DFT results

tetragonal PbCd3Se4 (I-42m, #121) by SevenNet-0+D3(BJ) (machine-learned potential) => G_VRH 6.56 GPa, Hill Young's modulus E_H 18.55 GPa, stiffness matrix element C11 42.85 GPa, stiffness matrix element C12 32.15 GPa, stiffness matrix element C13 32.99 GPa, stiffness matrix element C33 41.32 GPa
orthorhombic InGaS3 (Cmc21, #36) by r2SCAN+D3(BJ)-ATM => atomic volume 22.4 Å^3/atom
rhombohedral Cd3Mg2SSe4 (R3m, #160) by vdW-DF3-opt1 => enthalpy of formation -0.87 eV/atom
YSc3Ag4 (Im-3m) by GGA-PBEsol => longitudinal sound velocity v_l (polycrystalline) 4.393 km s⁻¹, polycrystalline shear wave velocity 2.192 km s⁻¹, Debye characteristic temperature from elastic data 268.5 K
rhombohedral NaLiNb2O6 (R3, #146) by r2SCAN+D3(BJ)-ATM => calculated VBM–CBM gap 4.51 eV
orthorhombic AgPdSn (Imm2, #44) by GGA-PBEsol => density of electronic states g(E) within roughly 0.2 eV on either side of the Fermi level 0.308 states/eV per atom, average electron speed at the Fermi level 9.808 10⁵ m/s, G_VRH 20.76 GPa, Hill Young's modulus E_H 58.95 GPa, unscreened plasma energy averaged over polarisation directions 6.934 eV, direction-averaged ρλ 10.83 10⁻¹⁶ Ω m²
monoclinic sulphur trioxide (SO3) (P21/c, #14), +3% biaxial strain in the (010) plane, other dimensions held by r2SCAN+D3(BJ) (remark: without LO-TO splitting) => maximum zone-center phonon frequency (no LO-TO splitting) 1524 1/cm
trigonal Cd3PbSTe3 (P3m1, #156) by r²SCAN => direction-averaged hole mass m_h (harmonic mean) 0.386 m₀
orthorhombic Ru2Cu2Zn3Cd (Fmmm, #69), -1% biaxial strain in the (001) plane by r2SCAN+SOC => atomic volume 13.6 Å^3/atom
tetragonal CaPdN (P42/mmc, #131) by GGA-PBEsol => enthalpy of formation -0.61 eV/atom
hexagonal beryllia (BeO) (P63/m, #176) by mBJ => calculated VBM–CBM gap 9.17 eV [experiment: BeO (P63mc): band gap 10.59 eV (ground-state structure, not zinc-blende; at Γ)]
orthorhombic zinc silicate (Zn2SiO4) (Imma, #74) by r²SCAN (remark: without LO-TO splitting) => maximum zone-center phonon frequency (no LO-TO splitting) 767 1/cm